First-principles data

Task: estimate the HSE06 result for Gd-doped tetragonal (P42/nmc) Hf0.75Zr0.25O2 with Gd on 12.5% of cation sites and compensating vacancies on 3.12% of O sites (fully relaxed Hf21Zr7Gd4O62 supercell, one special quasi-random structure) (remark: not checked against measurements; the tetragonal cell is distorted, and is tetragonal only on average; the cell is held, and may deform if free; nearer to cubic than to tetragonal).
Answer: one third of the trace of the optical dielectric tensor 4.40

Q: What does r2SCAN+rVV10 give for HfO2 with the monoclinic P21/c structure and dual cation substitution by Si (6.25%) and Ti (6.25%) (fully relaxed Hf28Si2Ti2O64 supercell, one special quasi-random structure) (remark: not checked against measurements; a more distorted form of the stress-free monoclinic phase is lower)?
A: The one third of the trace of the optical dielectric tensor is 4.63.

Task: estimate the r²SCAN result for Y,Cl-codoped polar orthorhombic ZrO2 (Pca2₁) with Y on 6.25% of cation sites and Cl on 3.12% of anion sites (fully relaxed Zr30Y2O62Cl2 supercell, one special quasi-random structure) (remark: not checked against measurements).
Answer: one third of the trace of the optical dielectric tensor 5.02

Task: estimate the PBEsol result for polar orthorhombic HfO2 (space group Pca2_1) with 6.25% of the cations replaced by Ba and 6.25% by W (fully relaxed Hf28Ba2W2O64 supercell, one special quasi-random structure) (remark: not checked against measurements).
Answer: one third of the trace of the optical dielectric tensor 5.30

Q: What does LDA give for P42/nmc tetragonal Hf0.5Zr0.5O2 containing 9.38% yttrium and 9.38% vanadium on the metal sites (fully relaxed Hf13Zr13Y3V3O64 supercell, one special quasi-random structure) (remark: not checked against measurements)?
A: The one third of the trace of the optical dielectric tensor is 5.54.

Task: estimate the LDA result for polar orthorhombic HfO2 (space group Pca2_1) with 6.25% of the cations replaced by La and 6.25% by V (fully relaxed Hf28La2V2O64 supercell, one special quasi-random structure) (remark: not checked against measurements).
Answer: one third of the trace of the optical dielectric tensor 5.43

Q: What does r²SCAN give for titanium-doped tetragonal-phase Hf0.5Zr0.5O2 (P42/nmc), doping level 12.5% of cation sites (epitaxially strained to the (001) plane of the polar phase at -2% biaxial strain, in its own lowest-energy orientation, single Hf14Zr14Ti4O64 SQS) (remark: not checked against measurements; the tetragonal cell is distorted, and is tetragonal only on average)?
A: The one third of the trace of the optical dielectric tensor is 4.99.

Task: estimate the r2SCAN+rVV10 result for HfO2 in the monoclinic P21/c phase with cation-site fractions of 12.5% Y and 6.25% Ge and a compensating O-site vacancy fraction of 3.12% (fully relaxed Hf26Y4Ge2O62 supercell, one special quasi-random structure) (remark: not checked against measurements).
Answer: one third of the trace of the optical dielectric tensor 4.43

Q: What does r²SCAN give for polar orthorhombic (Pca21) ZrO2 with Tb on 18.8% of the cation sites and compensating vacancies on 4.69% of the O sites (stress-free, one quasi-random Zr26Tb6O61 cell) (remark: not checked against measurements; the polar phase is strongly distorted; a more distorted form of the stress-free polar phase is lower)?
A: The one third of the trace of the optical dielectric tensor is 4.81.

Q: What does LDA give for monoclinic (P21/c) HfO2 with Sr on 3.12% of the cation sites and Ta on 6.25% of the cation sites (stress-free, one quasi-random Hf29Ta2SrO64 cell) (remark: not checked against measurements)?
A: The one third of the trace of the optical dielectric tensor is 5.04.

Task: estimate the PBEsol result for tetragonal (P42/nmc) Hf0.5Zr0.5O2 with Pr on 18.8% of the cation sites and compensating vacancies on 4.69% of the O sites (stress-free, one quasi-random Hf13Zr13Pr6O61 cell) (remark: not checked against measurements; the tetragonal cell is distorted, and is tetragonal only on average; the cell is held, and may deform if free; the atoms moved further after the cell was relaxed, which leaves some stress; nearer to cubic than to tetragonal).
Answer: one third of the trace of the optical dielectric tensor 5.20

Task: estimate the PBEsol result for P42/nmc tetragonal HfO2 containing 6.25% scandium and 6.25% vanadium on the metal sites (fully relaxed Hf28Sc2V2O64 supercell, one special quasi-random structure) (remark: not checked against measurements; the tetragonal cell is distorted, and is tetragonal only on average; the cell is held, and may deform if free).
Answer: one third of the trace of the optical dielectric tensor 5.31

Task: estimate the HSE06 result for polar orthorhombic (Pca21) Hf0.75Zr0.25O2 with Mg on 6.25% of the cation sites and compensating vacancies on 3.12% of the O sites (stress-free, one quasi-random Hf23Zr7Mg2O62 cell) (remark: not checked against measurements).
Answer: one third of the trace of the optical dielectric tensor 4.35

Task: estimate the HSE06 result for Al,H-codoped polar orthorhombic HfO2 (Pca2₁) with Al on 6.25% of cation sites and H on 3.12% of anion sites (fully relaxed Hf30Al2O62H2 supercell, one special quasi-random structure) (remark: not checked against measurements).
Answer: one third of the trace of the optical dielectric tensor 4.38

Task: estimate the r2SCAN+rVV10 result for Al,H-codoped polar orthorhombic ZrO2 (Pca2₁) with Al on 3.12% of cation sites and H on 1.56% of anion sites (fully relaxed Zr31AlO63H supercell, one special quasi-random structure) (remark: not checked against measurements).
Answer: one third of the trace of the optical dielectric tensor 5.03

Task: estimate the r²SCAN result for P21/c monoclinic Hf0.5Zr0.5O2 with cation-site La (6.25%) and anion-site Cl (3.12%) (fully relaxed Hf15Zr15La2O62Cl2 supercell, one special quasi-random structure) (remark: not checked against measurements).
Answer: one third of the trace of the optical dielectric tensor 4.76